1. an isolated pair of neutral I and Re atoms, lowest electronic state found, head-on collision, by centre-of-mass energy: scalar-relativistic MP2 (remark: not checked against measurements) classical turning point at 300 eV 1.015 Å, classical turning point at 1000 eV 0.757 Å, classical turning point at 3000 eV 0.558 Å
2. a-In-Zn-O (cation ratio In:Zn = 1:3), Zn atom (with a share of the trapped electrons; neighbours O at 1.90, 1.94 and 1.99 Å; nearest metal In at 2.66 Å; 2.36 Å from the defect) at interstitial H (charge -1; as a hydroxyl; nearest metals Zn at 2.4 Å, Zn at 2.4 Å, In at 2.5 Å, In at 2.6 Å and Zn at 3.4 Å): HSE06 ΔSCF on r²SCAN geometries (remark: not checked against measurements; a learned potential made the glass; it may ionize in a larger cell; metals trap two of the electrons, and in HSE06 such forms are almost never as stable as charge +1; without the cell's charged background, about 0.2 eV higher per unit of positive charge) ΔEB(Zn 2p) with respect to the pristine-film Zn average -0.52 eV
3. interstitially incorporated Al in amorphous WO₃, q = +3 e, averaged over the simulation cells: RPA on r²SCAN's orbitals (remark: not checked against measurements; a learned potential made the glass; a lower path may be missing; from 1 of 2 cells) Δ(migration barrier) vs r2SCAN, 10 Å from the lowest-energy site -0.02 eV
4. amorphous multicomponent oxide with In, Ga and Zn cations in a mole ratio of 1:1:4, O atom (bonded to 1 In and 3 Zn; 2.29 Å from the defect) at interstitial H (charge +1; as a hydroxyl; nearest metals Zn at 2.3 Å, Zn at 2.4 Å, Zn at 2.5 Å, Zn at 2.6 Å and In at 2.7 Å): r2SCAN meta-GGA (remark: not checked against measurements; a learned potential made the glass; without the cell's charged background, about 0.2 eV higher per unit of positive charge; with the core hole its sign may differ) initial-state contribution to the O 1s binding energy shift from the average over O atoms in the defect-free film -0.25 eV, initial-state oxygen 1s core-electron binding energy minus that of the same atom without the defect 0.05 eV
5. monoclinic zirconium dioxide (P2₁/c, no. 14), Pᵢ: r2SCAN meta-GGA Q_Bader(P), q = +5 3.88 e, Q_Bader(P), q = +3 2.38 e, Q_Bader(P), q = +1 1.03 e, Q_Bader(P), q = -1 -0.20 e, Q_Bader(P), q = -3 -1.23 e
6. β-silicon nitride (P6₃/m, no. 176), Be_Si: HSE06 hybrid DFT Be–N nearest-neighbour bond length for charge 0 1.70 Å, beryllium displacement from the lattice site in the 0 charge state 0.05 Å, Be–N nearest-neighbour bond length for charge -1 1.71 Å, beryllium displacement from the lattice site in the -1 charge state 0.09 Å
7. 5-layer stack of WS2 in AbA BcB CbC BaB AbA stacking, stacking order: bottom → top, anions: uppercase: rev-vdW-DF2 (remark: not checked against measurements) ⟨φ⟩_2 − ⟨φ⟩_1 (layer averages of the electrostatic potential at the atoms, numbered from the lowest layer) -52.4 mV, ⟨φ⟩_3 − ⟨φ⟩_2 (layer averages of the electrostatic potential at the atoms, numbered from the lowest layer) -0.5 mV, ⟨φ⟩_4 − ⟨φ⟩_3 (layer averages of the electrostatic potential at the atoms, numbered from the lowest layer) -60.8 mV, ⟨φ⟩_5 − ⟨φ⟩_4 (layer averages of the electrostatic potential at the atoms, numbered from the lowest layer) -8.8 mV
8. gallium(III) nitride (P6₃mc, no. 186), interstitial F at the ⟨a+c⟩ mixed TD, b = 1/3⟨11-23⟩, line direction [0001], slip plane (11̄00), lowest-energy core found, one defect every 10.4 Å along the line: HSE06 on r²SCAN geometries (remark: the same calculation in r2SCAN missed its lab check in Si; the core shifts or is rebuilt, so it depends on the defects' spacing; may not be converged with the cell's size; the clean core glided as it trapped holes) Eb to the dislocation (Eb > 0 attractive), EF − E_VBM = 1 eV 5.06 eV, Eb to the dislocation (Eb > 0 attractive), EF − E_VBM = 2.79 eV 3.29 eV
9. gas-phase ion-pair formation e⁻ + MnCp(NH2) → Mn(NH2)⁺ + Cp⁻ + e⁻: PBE0-D3(BJ)//ωB97X-D3(BJ) (remark: not checked against measurements) thermochemical reaction threshold ΔE(0 K) 8.60 eV
10. Lu-doped rocksalt Al₀.₆₇Sc₀.₃₃N with 2.08% of the cation sites substituted, stress-free, Al₃₁Sc₁₆LuN₄₈ SQS supercell, one configuration: DFT-LDA (remark: not checked against measurements) lattice parameter a 4.193 Å
11. Zr(OH)₃-NHZr(OH)₃ + OH⁻ reaction in water (Zr–N cleavage, cluster model of an oxidized Zr nitride surface), 3 more waters included explicitly, 1 mol dm⁻³ etchant, proceeds by hydrolysis: r²SCAN-D4/SMD//B3LYP-D4 (remark: this method missed its lab check; the change with temperature is unreliable; rough, as its top isn't a saddle; the metal has fewer neighbors than in many solids, so may react far more easily than its film; the metal may hold too few waters; ωB97M-V's barriers on metals are below measured ones; forms with a further bridge, which can be much lower, were left out) log10 of the per-bond transition state theory rate in s⁻¹ at 80 °C in 1 M etchant 6.7
12. NEt3 adsorbed on 4H-SiC(0001), with one OH on each top Si atom, undissociated, 1.02 molecules/nm²: rev-vdW-DF2//r²SCAN+rVV10 (remark: not checked against measurements; an idealized termination) adsorption energy, negative when adsorption is favourable -0.51 eV
13. gas-phase dissociative ionization e⁻ + TaF5(thf) → TaF5⁺ + THF + 2 e⁻, thf: tetrahydrofuran: ωB97M-V//ωB97X-D3(BJ) (remark: not checked against measurements) thermochemical reaction threshold ΔE(0 K) 14.69 eV
14. the gas-phase reaction CH3CHCCCH2 → CH3CCCCH + H2: transition-state theory on PBE0-D3(BJ) with Lindemann falloff (remark: the same calculation in ωB97M-V missed its lab check on main-group rates) log10(k/s⁻¹) at 300 °C and 100 Pa N₂ -18.0
15. low-density a-InGaZnO₄ model with ρ = 5.24 g·cm⁻³, Zn atom (with a share of the trapped electrons; neighbours O at 1.92 and 1.95 Å; nearest metal In at 2.53 Å; 2.09 Å from the defect) at an O vacancy (charge 0; the missing O was bonded to 2 In and 1 Zn; nearest metals In at 1.8 Å, Zn at 2.1 Å, In at 2.5 Å, Ga at 3.1 Å and Ga at 3.6 Å): HSE06 on r²SCAN geometries (remark: such values missed their lab check; a learned potential made the glass) C_Q (e²qQ/h) of ⁶⁷Zn 48.3 MHz, η (EFG) 0.26
16. reaction Al(CH3CH(CH2)CH3)3Cl* + Ti(N(CH3)2)2Cl* → Ti(CH3CH(CH2)CH3)(N(CH3)2)2Cl* + Al(CH3CH(CH2)CH3)2Cl* on Al-terminated γ-TiAl(110): r²SCAN+rVV10//rev-vdW-DF2 (remark: this method puts whole depositions too far uphill; the slab's lower magnetic state isn't used) ΔEr (each adsorbed species calculated separately) -0.16 eV
17. interstitial F in amorphous In-Zn oxide (In:Zn = 5:1), at a site where it rests at charge -1 as a fluoride ion, with F bonded to In at 2.16 Å, In at 2.20 Å, Fermi level at the conduction band minimum, against ½F2: DD-PBE0 (remark: a learned potential made the glass; not checked against measurements; one site in one model) E_form, charge state -1 -3.21 eV
18. silanol-terminated SiO₂ (α-cristobalite, (101) face) with 4.9 single ≡Si–OH sites per nm², N atom (in C12H31MoN4; bonded to 2 C and Mo; N-C 1.45 to 1.46 Å, N-Mo 1.96 Å) of the adsorbed product of the step O-H* + Mo(NtBu)2(NMe2)2 → O-Mo(NtBu)(NHtBu)(NMe2)2*, adsorbed at a surface density of 0.61 × 10¹⁴ per cm²: HSE06 ΔSCF on r²SCAN+rVV10 geometries (remark: not checked against measurements; the product may have lower forms) core-level N 1s binding-energy shift (relative to N bonded to 2 C and Mo in gaseous Mo(NtBu)2(NMe2)2) 0.70 eV
19. Rh(CH₂CHCH₂)₂(CH₂CCH₂)(ads) → Rh(CH₂CHCH₂)₂(ads) + CH₂CCH₂(ads) on RhSi(011) with Si termination, MnP structure type, axes b < a < c: optB88-vdW//rev-vdW-DF2 (remark: this method puts whole depositions too far uphill) ΔEr (each adsorbed species calculated separately) -0.56 eV
20. Cl substituting for Si at the coincidence interface of tetragonal WSi2(110) with Si-terminated 3C-SiC(111), solute coverage 1 atom per 0.71 nm², 4:9 coincidence cell, 0.2° rotation, SiC strained -1.7% and -2.5%: RPBE (remark: the same calculation in r2SCAN missed its lab check; an idealized interface, with no sites tried inside the SiC; includes a transfer of charge that parted faces wouldn't have) Rice-Wang change in work of separation per solute atom, solute on the SiC fracture surface (negative if embrittling) -2.84 eV
21. the reaction SiH2I* → SiH2* + I* on Mo(321): RPBE//rev-vdW-DF2 (remark: not checked against measurements) ΔEr (each adsorbed species calculated separately) -1.76 eV
22. aqueous cleavage of the Sn-O bond of Sn(OH)3-OGa(OH)2(H2O) (a cluster model of an oxide of In, Ga, Zn or Sn, such as IGZO or ITO) by H3PO4, 3 further explicit waters, etchant at 1 mol/L, a second alternative to the lowest path found, a path on which the metal first binds the new group: PBE0-D3(BJ)/SMD//B3LYP-D4 (remark: this method missed its lab check; the metal has fewer neighbors than in many solids, so may react far more easily than its film; the metal may hold too few waters; ωB97M-V's barriers on metals are below measured ones; forms with a further bridge, which can be much lower, were left out) effective activation Gibbs energy at 25 °C (maximum rise above the lowest preceding minimum, reactants included) 47.4 kJ/mol
23. OSG network (SiCOH) of composition Si₂₇C₁₈O₄₅H₅₄ with 1.5 silicon atoms per CH3 group, reaction Si-CH3 + CH3OH → Si-OCH3 + CH4 of one molecule with one Si-CH3 bond, attack at the Si of one SiO3C1 unit, 1.85 Å bond taken as typical, leaving C attached to 3 H and 1 Si at 111°, 111° and 111° to this bond: r²SCAN on r²SCAN+rVV10 geometries (remark: barely checked against measurements; the glass is a bond-switching model; probably about 0.2 eV too low, to judge by coupled cluster on molecules) TS energy (relative to the isolated molecule and bare glass) 2.11 eV, energy barrier relative to the most stable pre-reaction complex at the bond 2.25 eV
24. N adsorbed on clean Cu(111), coverage 9.1 nm⁻², removal of one surface atom as Cu(g), 0.66 nm² supercell: r²SCAN+rVV10 (remark: not checked against measurements; a rebuilt layer, which a real surface needn't reach; an upper bound; r2SCAN+rVV10's magnetism here may be an artefact) lowest removal energy found among the sites, with any ligands supplied by the surface 4.51 eV
25. HfO₂:Ce (Pca2₁, Ce on 6.25% of cation sites), (001) layer strained biaxially by -3%, random alloy modelled by a single Hf₃₀Ce₂O₆₄ SQS, no domain walls, long axis as 1 and polarization direction as 3, fluorite taken as the nonpolar reference: r2SCAN meta-GGA (remark: not checked against measurements; functionals disagree widely) d33,f along the film normal -0.94 pm/V
26. Ia-3 In₂O₃ with 9.5×10²⁰ F atoms/cm³ occupying 2.08% of the O positions, periodic neutral impurities, r2SCAN lattice of the undoped host, spin-orbit coupling neglected: LAK on r²SCAN geometries (remark: the same calculation in HSE06 missed its lab check) theoretical doped-minus-undoped band gap difference using the host-like band edges -0.045 eV
27. the reaction RhF5* + AlH3F* → RhHF5* + AlH2F* on Al/Rh-terminated RhAl(110): optB88-vdW//rev-vdW-DF2 (remark: this method puts whole depositions too far uphill; the surface itself rearranges) ΔEr (each adsorbed species calculated separately) 1.52 eV
28. amorphous multicomponent oxide with In, Ga and Zn cations in a mole ratio of 2:3:1, O atom (bonded to 1 In, 2 Ga and 1 Zn at 1.85 to 2.15 Å), defect-free, melt-quenched sample 1: r²SCAN with semicore states (remark: such values missed their lab check; a learned potential made the glass) C_Q(¹⁷O) 2.75 MHz
29. wurtzite Zn₀.₆₇Mg₀.₃₃O(0001) thin-film capacitor with its top and bottom Pt(111) electrodes shorted together, 8 cation planes thick, ordered alloy with zigzag chains of the rarer cation, fcc Pt strained to fit the film, abrupt single-domain model, at the interface that the polarization points away from: r²SCAN+rVV10 (remark: not checked against measurements) Mg(film)–Pt(electrode) contacts per unit interface area 11.0 per nm², closest Mg(film)···Pt(electrode) contact 3.14 Å, mean contact distance d(Mg_film–Pt_electrode) 3.14 Å
30. H loss from hfac* to give CF₃C(O)CC(CF₃)O* and H* on the (211) surface of iridium, hfac: hexafluoroacetylacetonate: r²SCAN+rVV10//rev-vdW-DF2 (remark: not checked against measurements) ΔEr (each adsorbed species calculated separately) -0.30 eV
31. abstraction reaction PtCl₂(CO)₂ + H → PtCl(CO)₂ + HCl in the gas phase: PBE0-D3(BJ)//ωB97X-D3(BJ) (remark: the same calculation in ωB97M-V missed its lab check on transition metals' reaction enthalpies; strong spin-orbit coupling is left out) molar reaction enthalpy ΔrH at T = 298 K -102.6 kJ/mol
32. gaseous TiCl3(OiPr), name: trichloro(isopropoxo)titanium: binary-encounter-Bethe (BEB) theory on Hartree-Fock orbitals with an ωB97M-V threshold (remark: not checked against measurements; Hartree-Fock's electronic state may differ from DFT's) k_ion (Maxwellian electrons, kBT = 2 eV) 2.2e-16 m³/s, k_ion (Maxwellian electrons, kBT = 3 eV) 2.5e-15 m³/s, k_ion (Maxwellian electrons, kBT = 5 eV) 2.1e-14 m³/s, k_ion (Maxwellian electrons, kBT = 10 eV) 1.3e-13 m³/s